formula; case; method; remark; result
In-Ga-Zn oxide (amorphous, 2:1:1 metal atomic ratio); "O atom (bonded to 3 In; 3.19 Å from the defect) at interstitial H (charge +1; as a hydroxyl; nearest metals In at 2.5 Å, In at 2.5 Å, Ga at 2.5 Å, Ga at 2.5 Å and In at 2.9 Å)"; DFT (r2SCAN); "such values missed their lab check; a learned potential made the glass"; "quadrupole coupling C_Q of ¹⁷O 5.61 MHz; field-gradient asymmetry η 0.28"
non-crystalline In-Zn oxide of metal composition In:Zn = 1:5; "O atom (bonded to 2 In and 2 Zn; 2.97 Å from the defect) at an O vacancy holding one H (charge -1; as H on metal; the missing O was bonded to 2 In and 2 Zn; nearest metals Zn at 1.8 Å, In at 2.3 Å, In at 2.4 Å, Zn at 2.7 Å and Zn at 3.6 Å)"; HSE06 on r2SCAN geometries; "such values missed their lab check; a learned potential made the glass; it may ionize in a larger cell; metals trap two of the electrons, and in HSE06 such forms are almost never as stable as charge +1"; quadrupole coupling C_Q of ¹⁷O 2.47 MHz
In2O3 in the amorphous phase; O atom (bonded to 3 In at 2.05 to 2.15 Å) (the higher in coupling of 2 such), non-defective cell, melt-quench realization 7; r2SCAN with semicore states; "such values missed their lab check; a learned potential made the glass"; quadrupole coupling C_Q of ¹⁷O 5.44 MHz
non-crystalline Ga-Zn oxide of metal composition Ga:Zn = 5:1; "O atom (neighbours Ga at 1.77 Å (which has 4 O), Ga at 1.78 Å (4 O); 2.84 Å from the defect) at an O vacancy (charge +2; the missing O was bonded to 3 Ga; nearest metals Ga at 2.2 Å, Ga at 2.4 Å, Ga at 2.5 Å, Ga at 2.5 Å and Ga at 2.8 Å)"; HSE06 on r2SCAN geometries; "such values missed their lab check; a learned potential made the glass; includes a lasting rearrangement of the glass; the sign means little, as η is near 1"; "quadrupole coupling C_Q of ¹⁷O 4.85 MHz; field-gradient asymmetry η 0.98"
non-crystalline Ga-Zn oxide of metal composition Ga:Zn = 1:2; "O atom (bonded to 1 Ga and 2 Zn; 3.02 Å from the defect) at interstitial H (charge -1; as a hydroxyl; nearest metals Zn at 2.3 Å, Zn at 2.4 Å, Zn at 2.6 Å, Zn at 2.7 Å and Ga at 3.0 Å)"; LAK on r2SCAN geometries; "such values missed their lab check; a learned potential made the glass; metals trap two of the electrons, and in HSE06 such forms are almost never as stable as charge +1; includes a lasting rearrangement of the glass; the sign means little, as η is near 1"; quadrupole coupling C_Q of ¹⁷O -4.16 MHz
amorphous In-Ga-Zn oxide (In:Ga:Zn = 1:1:2); "O atom (bonded to 2 In and 2 Zn; 3.69 Å from the defect) at an O vacancy holding two H (charge +2; as one H on metal and a hydroxyl; the missing O was bonded to 1 In, 1 Ga and 2 Zn; nearest metals Zn at 2.0 Å, Zn at 2.0 Å, In at 2.2 Å, Ga at 2.4 Å and Zn at 3.4 Å)"; LAK on r2SCAN geometries; "such values missed their lab check; a learned potential made the glass"; quadrupole coupling C_Q of ¹⁷O -3.86 MHz
non-crystalline In-Ga oxide of metal composition In:Ga = 1:5; "O atom (bonded to 2 Ga; to 3 Ga without the defect; 1.44 Å from the defect) at interstitial H (charge +1; as a hydroxyl; nearest metals Ga at 2.3 Å, Ga at 2.6 Å, Ga at 2.8 Å, Ga at 2.8 Å and Ga at 2.8 Å)"; LAK on r2SCAN geometries; "such values missed their lab check; a learned potential made the glass; the sign means little, as η is near 1"; quadrupole coupling C_Q of ¹⁷O 5.13 MHz
amorphous In-Ga-Zn oxide (In:Ga:Zn = 2:3:1); "O atom (bonded to 1 In, 2 Ga and 1 Zn; to 2 Ga and 1 Zn without the defect; 3.25 Å from the defect) at an O vacancy (charge +2; the missing O was bonded to 2 In, 1 Ga and 1 Zn; nearest metals In at 2.3 Å, In at 2.6 Å, Zn at 2.7 Å, Ga at 2.7 Å and In at 3.4 Å)"; HSE06 on r2SCAN geometries; "such values missed their lab check; a learned potential made the glass"; quadrupole coupling C_Q of ¹⁷O -2.93 MHz